Calculations on Y$_3$NiZn$_3$Ge$_2$ (#189) with DFT (r2SCAN) yield a density of states at the Fermi energy of 0.36 per eV per atom.

With r²SCAN+rVV10, we obtain for RbVPS$_5$ (#12) a formation energy from the elements of -0.92 eV/atom.

With DFT (r2SCAN), we obtain for Nb$_2$Pd$_4$Pt (#12) a ⟨q$_{Bader}$⟩(Nb) of 1.46 e, a ⟨q$_{Bader}$⟩(Pd) of -0.52 e and a ⟨q$_{Bader}$⟩(Pt) of -0.85 e.

Calculations on NiMnO(BO$_3$) (#7) with r²SCAN+U yield an energy separation to the next valence band of the same spin of 0.00 eV.

Calculations on Sr2ZnPdO5 (Cmc21) with r²SCAN with spin–orbit coupling yield a hole-band spin splitting of 0.00 meV and a conduction-band spin splitting of 0.00 meV.

With r²SCAN+U, we obtain for NiHfTeO6 (P-31c) a magnitude of the O quadrupole coupling constant of 6.81 MHz and a position of the highest-frequency peak in the oxygen NQR spectrum of 1.94 MHz.

Calculations on Ba2AcNbO6 (R-3) with r²SCAN shifted to the HSE06 gap yield a photon energy at which the direct absorption coefficient reaches 1 μm⁻¹ of 5.01 eV, a computed absorption edge offset above E$_g$ of 0.28 eV, a photon energy at which the direct absorption coefficient reaches 10 μm⁻¹ of 5.52 eV, a direct absorption coefficient at 589 nm of 0.00 per μm and an ideal solar cell efficiency for a 0.5 μm thick absorber with direct absorption only of 0.0 %.

Calculations on V$_3$PdPt$_{12}$ (#123) with DFT (r2SCAN) yield a mean atoms-in-molecules (AIM) basin volume for V of 9.0 Å³, a mean atoms-in-molecules (AIM) basin volume for Pd of 13.9 Å³ and a mean atoms-in-molecules (AIM) basin volume for Pt of 16.4 Å³.

With r²SCAN+U, we obtain for CuNiO$_2$ (#194) a mean atoms-in-molecules (AIM) basin volume for Cu of 13.6 Å³, a mean atoms-in-molecules (AIM) basin volume for Ni of 7.6 Å³ and a mean atoms-in-molecules (AIM) basin volume for O of 10.4 Å³.

With r²SCAN+rVV10, we obtain for C4H4N2O10V4Zn (Cmcm) a principal EFG component V$_{zz}$ at the Zn site of -4.89 ×10²¹ V/m², a η$_Q$(Zn) of 0.16, a magnitude of the Zn quadrupole coupling constant of 14.4 MHz, a position of the highest-frequency peak in the zinc NQR spectrum of 4.31 MHz, a principal EFG component V$_{zz}$ at the V site of 6.39 ×10²¹ V/m² and a η$_Q$(V) of 0.39.

Calculations on LiCaCrF$_6$ (#163) with r²SCAN with spin–orbit coupling yield a MCA constant of 0.017 MJ/m³, a magnetic anisotropy ΔE of 0.012 meV per magnetic atom and a spin contribution to the magnetization of 0.32 T.

Calculations on YRhBi2 (I4/mmm) with r²SCAN+rVV10 yield a lightness (L*) of 78, a CIE a* of 1, a b* (CIELAB color) of 1 and a C* (CIELAB color) of 1.

With r²SCAN+U, we obtain for Fr2CeCl6 (P-3m1, No. 164) a number of 5d electrons per cerium atom in filled states of 2.0, a number of 4f electrons per cerium atom in filled states of 0.9, a VBM-referenced center of mass of the occupied Ce 4f partial DOS of -0.58 eV, a number of 3p electrons per chlorine atom in filled states of 5.5 and a VBM-referenced center of mass of the occupied Cl 3p partial DOS of -0.86 eV.

With DFT (r2SCAN), we obtain for ordered Mg$_{0.5}$Hg$_{0.5}$SeO$_4$ (#12) a mean atomic volume of 14.0 Å³/atom.

With DFT (r2SCAN), we obtain for MnRh$_4$Zn$_3$ (#47) a mean atoms-in-molecules (AIM) basin volume for Mn of 9.9 Å³, a mean atoms-in-molecules (AIM) basin volume for Rh of 16.4 Å³ and a mean atoms-in-molecules (AIM) basin volume for Zn of 10.5 Å³.

Calculations on ordered Hg$_{0.5}$Zn$_{0.5}$Cl (#140) with DFT (r2SCAN) yield a r²SCAN bandgap excluding SOC of 0.72 eV.